| Formula | Symmetry | Case | Functional | Remark | Result |
|---|---|---|---|---|---|
| ScHf₄Ti | Amm2 | (100)-plane biaxial strain: +1.2% | HSE06 hybrid DFT | - | calculated E_gap 0.0 eV |
| LaRu₂Sb₂ | I4/mmm | - | WC+SOC | - | density of states within about 0.2 eV of the Fermi energy 0.515 states/eV per atom |
| ZrNi₆Si₄ | P6̄m2 | - | PET-OMat-S (machine-learned potential) | without LO-TO splitting | highest Γ-point phonon frequency 417 cm^-1 |
| MoSTe | Cm | - | rVV10 | without LO-TO splitting | highest Γ-point phonon frequency 385 cm^-1 |